Stillinger-Weber (force field) run on Zn3SeTe2 (#25) finished: GH = 27.85 GPa, polycrystalline Young's modulus (Hill) = 73.55 GPa, Voigt-Reuss-Hill Poisson ratio ν_VRH = 0.321, longitudinal wave velocity of the polycrystalline aggregate = 4.361 km/s, aggregate shear-wave velocity VS = 2.241 km/s, θD^el = 250.8 K
PET-OMAD-S (machine-learned potential) run on ordered Ba0.5Ca0.5As (#187) finished: GH = 22.50 GPa, polycrystalline Young's modulus (Hill) = 56.82 GPa, elastic stiffness constant C11 = 67.69 GPa, elastic stiffness constant C12 = 29.43 GPa, elastic stiffness constant C13 = 24.38 GPa, elastic stiffness constant C33 = 67.57 GPa
PET-OMat-S (machine-learned potential) run on Ni4Au (#12) finished: GH = 64.29 GPa, polycrystalline Young's modulus (Hill) = 172.7 GPa, Voigt-Reuss-Hill Poisson ratio ν_VRH = 0.343, longitudinal wave velocity of the polycrystalline aggregate = 4.842 km/s, aggregate shear-wave velocity VS = 2.366 km/s, θD^el = 341.1 K
PET-OMAD-S (machine-learned potential) run on Au2CuAl (#123) finished: GH = 27.68 GPa, polycrystalline Young's modulus (Hill) = 77.94 GPa, elastic stiffness constant C11 = 197.4 GPa, elastic stiffness constant C12 = 91.49 GPa, elastic stiffness constant C13 = 136.0 GPa, elastic stiffness constant C33 = 148.1 GPa
MACE-MPA-0 (machine-learned potential) run on ZrTi2Al2 (#127) finished: GH = 72.77 GPa, polycrystalline Young's modulus (Hill) = 183.2 GPa, elastic stiffness constant C11 = 230.8 GPa, elastic stiffness constant C12 = 94.21 GPa, elastic stiffness constant C13 = 86.24 GPa, elastic stiffness constant C33 = 162.7 GPa
GGA-PBEsol run on Sr3Bi2 (#148) finished: GH = 17.14 GPa, polycrystalline Young's modulus (Hill) = 42.91 GPa, elastic stiffness constant C11 = 56.91 GPa, elastic stiffness constant C12 = 22.44 GPa, elastic stiffness constant C13 = 14.86 GPa, elastic stiffness constant C33 = 44.48 GPa
PET-OMAD-S+D3(BJ) (machine-learned potential) run on ordered ZnS0.8Te0.2 (#44) finished: GH = 31.98 GPa, polycrystalline Young's modulus (Hill) = 83.89 GPa, maximum zone-centre phonon frequency ω_max of the modelled cell = 346.6 cm-1, Voigt-Reuss-Hill Poisson ratio ν_VRH = 0.312, longitudinal wave velocity of the polycrystalline aggregate = 4.930 km/s, aggregate shear-wave velocity VS = 2.579 km/s
MACE-MPA-0 (machine-learned potential) run on ordered PdGe0.5Si0.5 (#26) finished: GH = 49.76 GPa, polycrystalline Young's modulus (Hill) = 131.6 GPa, Voigt-Reuss-Hill Poisson ratio ν_VRH = 0.322, longitudinal wave velocity of the polycrystalline aggregate = 4.757 km/s, aggregate shear-wave velocity VS = 2.436 km/s, θD^el = 325.7 K
GGA-PBEsol run on RbAgSiF6 (#149) finished: GH = 8.19 GPa, polycrystalline Young's modulus (Hill) = 22.17 GPa, elastic stiffness constant C11 = 53.67 GPa, elastic stiffness constant C12 = 41.41 GPa, elastic stiffness constant C13 = 13.35 GPa
GGA-PBEsol run on Ba2AlTaO6 (#225) finished: GH = 104.6 GPa, polycrystalline Young's modulus (Hill) = 261.8 GPa, Voigt-Reuss-Hill Poisson ratio ν_VRH = 0.252, longitudinal wave velocity of the polycrystalline aggregate = 6.404 km/s, aggregate shear-wave velocity VS = 3.690 km/s
PET-MAD-S 1.6 (machine-learned potential) run on SrInAlTe4 (P4/nbm) finished: GH = 14.61 GPa, polycrystalline Young's modulus (Hill) = 36.71 GPa, elastic stiffness constant C11 = 38.84 GPa, elastic stiffness constant C12 = 18.94 GPa, elastic stiffness constant C13 = 13.31 GPa, elastic stiffness constant C33 = 59.01 GPa
MACE-MPA-0 (machine-learned potential) run on Zr4CO (#10) finished: GH = 65.54 GPa, polycrystalline Young's modulus (Hill) = 170.3 GPa, Voigt-Reuss-Hill Poisson ratio ν_VRH = 0.299, longitudinal wave velocity of the polycrystalline aggregate = 5.885 km/s, aggregate shear-wave velocity VS = 3.149 km/s, θD^el = 411.7 K
MACE-MPA-0 (machine-learned potential) run on HfTiAsP (#187) finished: GH = 86.08 GPa, polycrystalline Young's modulus (Hill) = 211.8 GPa, elastic stiffness constant C11 = 214.8 GPa, elastic stiffness constant C12 = 65.54 GPa, elastic stiffness constant C13 = 98.97 GPa, elastic stiffness constant C33 = 228.2 GPa
PET-OMAD-S (machine-learned potential) run on BaPtZnIn (#160) finished: GH = 14.44 GPa, polycrystalline Young's modulus (Hill) = 39.61 GPa, elastic stiffness constant C11 = 90.43 GPa, elastic stiffness constant C12 = 59.04 GPa, elastic stiffness constant C13 = 30.44 GPa, elastic stiffness constant C33 = 62.33 GPa
PET-MAD-S 1.6 (machine-learned potential) run on Ru2SiP (#123) finished: GH = 129.4 GPa, polycrystalline Young's modulus (Hill) = 330.8 GPa, elastic stiffness constant C11 = 451.1 GPa, elastic stiffness constant C12 = 146.7 GPa, elastic stiffness constant C13 = 149.4 GPa, elastic stiffness constant C33 = 445.1 GPa
MACE-MPA-0 (machine-learned potential) run on Ti4InGa (C2/m) finished: GH = 44.77 GPa, polycrystalline Young's modulus (Hill) = 119.1 GPa, Voigt-Reuss-Hill Poisson ratio ν_VRH = 0.331, longitudinal wave velocity of the polycrystalline aggregate = 5.438 km/s, aggregate shear-wave velocity VS = 2.736 km/s, θD^el = 352.5 K
PET-OMat-S (machine-learned potential) run on WZn7 (#225) finished: GH = 55.82 GPa, polycrystalline Young's modulus (Hill) = 144.5 GPa, elastic stiffness constant C11 = 167.3 GPa, elastic stiffness constant C12 = 92.11 GPa, elastic stiffness constant C44 = 72.73 GPa, Voigt-Reuss-Hill Poisson ratio ν_VRH = 0.294
PET-MAD-S 1.6 (machine-learned potential) run on Pt2CuLi (Fm-3m) finished: GH = 49.91 GPa, polycrystalline Young's modulus (Hill) = 135.7 GPa, elastic stiffness constant C11 = 184.3 GPa, elastic stiffness constant C12 = 149.4 GPa, elastic stiffness constant C44 = 97.43 GPa, Voigt-Reuss-Hill Poisson ratio ν_VRH = 0.360
PET-MAD-S 1.6 (machine-learned potential) run on Ru3CuSi2 (P4/mmm) finished: GH = 106.1 GPa, polycrystalline Young's modulus (Hill) = 274.0 GPa, elastic stiffness constant C11 = 367.0 GPa, elastic stiffness constant C12 = 160.5 GPa, elastic stiffness constant C13 = 154.8 GPa, elastic stiffness constant C33 = 303.4 GPa
SG4 run on CaPdO3 (#182) finished: GH = 45.78 GPa, polycrystalline Young's modulus (Hill) = 119.8 GPa, elastic stiffness constant C11 = 134.2 GPa, elastic stiffness constant C12 = 72.41 GPa, elastic stiffness constant C13 = 68.01 GPa
GGA-PBEsol run on AuGaTe2 (#122) finished: GH = 20.58 GPa, polycrystalline Young's modulus (Hill) = 54.89 GPa, elastic stiffness constant C11 = 72.97 GPa, elastic stiffness constant C12 = 47.13 GPa, elastic stiffness constant C13 = 46.33 GPa, elastic stiffness constant C33 = 69.91 GPa
PET-OMat-S (machine-learned potential) run on TiAgSn (#216) (remark: not the ground state) finished: GH = 23.84 GPa, polycrystalline Young's modulus (Hill) = 65.08 GPa, elastic stiffness constant C11 = 94.51 GPa, elastic stiffness constant C12 = 73.09 GPa, elastic stiffness constant C44 = 40.40 GPa, Voigt-Reuss-Hill Poisson ratio ν_VRH = 0.365
PET-OMat-S (machine-learned potential) run on La2CrNiO6 (#148) finished: GH = 65.00 GPa, polycrystalline Young's modulus (Hill) = 170.9 GPa, elastic stiffness constant C11 = 260.2 GPa, elastic stiffness constant C12 = 118.3 GPa, elastic stiffness constant C13 = 95.66 GPa, elastic stiffness constant C33 = 246.9 GPa
PET-OMat-S (machine-learned potential) run on Ta2Ru2NiCo3 (C2/m) finished: GH = 110.9 GPa, polycrystalline Young's modulus (Hill) = 286.8 GPa, Voigt-Reuss-Hill Poisson ratio ν_VRH = 0.293, longitudinal wave velocity of the polycrystalline aggregate = 5.476 km/s, aggregate shear-wave velocity VS = 2.962 km/s, θD^el = 417.2 K
SevenNet-0 (machine-learned potential) run on ordered CoSn0.25Ge1.75 (#215) finished: GH = 11.78 GPa, polycrystalline Young's modulus (Hill) = 34.11 GPa, maximum zone-centre phonon frequency ω_max of the modelled cell = 220.1 cm-1, enthalpy of mixing ΔH_mix from the Fm-3m end members CoSn2 and CoGe2 = 17.11 meV/atom, Voigt-Reuss-Hill Poisson ratio ν_VRH = 0.448, longitudinal wave velocity of the polycrystalline aggregate = 4.068 km/s
PET-MAD-S 1.6 (machine-learned potential) run on ordered HgS0.875Se0.125 (#156) finished: GH = 12.50 GPa, polycrystalline Young's modulus (Hill) = 34.76 GPa, elastic stiffness constant C11 = 70.60 GPa, elastic stiffness constant C12 = 47.33 GPa, elastic stiffness constant C13 = 39.09 GPa, elastic stiffness constant C33 = 82.53 GPa
PET-OMat-S (machine-learned potential) run on Sc2NiAs (#38) finished: GH = 55.84 GPa, polycrystalline Young's modulus (Hill) = 141.8 GPa, Voigt-Reuss-Hill Poisson ratio ν_VRH = 0.270, longitudinal wave velocity of the polycrystalline aggregate = 5.837 km/s, aggregate shear-wave velocity VS = 3.278 km/s, θD^el = 415.5 K
PET-OMat-S (machine-learned potential) run on YTiCu2 (#123) finished: GH = 33.68 GPa, polycrystalline Young's modulus (Hill) = 89.63 GPa, elastic stiffness constant C11 = 114.0 GPa, elastic stiffness constant C12 = 75.27 GPa, elastic stiffness constant C13 = 67.16 GPa, elastic stiffness constant C33 = 150.3 GPa
PET-OMat-S (machine-learned potential) run on VMoSi2C4 (#156) finished: GH = 83.42 GPa, polycrystalline Young's modulus (Hill) = 220.0 GPa, elastic stiffness constant C11 = 327.8 GPa, elastic stiffness constant C12 = 119.8 GPa, elastic stiffness constant C13 = 134.6 GPa, elastic stiffness constant C33 = 397.6 GPa
PET-MAD-S 1.6 (machine-learned potential) run on ordered InTe0.75S0.25 (#6) (remark: doubtful: it relaxed to a cell whose proportions differ from the given one's by over 8%) finished: GH = 15.95 GPa, polycrystalline Young's modulus (Hill) = 39.10 GPa, maximum zone-centre phonon frequency ω_max of the modelled cell = 283.0 cm-1, enthalpy of mixing ΔH_mix from the Pnnm end members InS and InTe = 26.68 meV/atom, Voigt-Reuss-Hill Poisson ratio ν_VRH = 0.226, longitudinal wave velocity of the polycrystalline aggregate = 2.768 km/s
Stillinger-Weber (force field) run on CdHg2Zn3Te6 (#156) finished: GH = 18.51 GPa, polycrystalline Young's modulus (Hill) = 49.25 GPa, elastic stiffness constant C11 = 79.92 GPa, elastic stiffness constant C12 = 37.51 GPa, elastic stiffness constant C13 = 32.30 GPa, elastic stiffness constant C33 = 72.17 GPa
GGA-PBEsol run on Cd2HgZnTe4 (#115) finished: GH = 15.97 GPa, polycrystalline Young's modulus (Hill) = 42.72 GPa, elastic stiffness constant C11 = 69.24 GPa, elastic stiffness constant C12 = 24.76 GPa, elastic stiffness constant C13 = 37.21 GPa